Simulation summary

B4CrMn3 (Pm, no. 6) by PBE => max. atomic moment 1.77 μ_B, saturation magnetic polarisation J_s 1.04 T, magnitude of the spin polarization at the Fermi level 38 %, energy of the lowest non-ferromagnetic order relative to the ferromagnetic state 34 meV per magnetic atom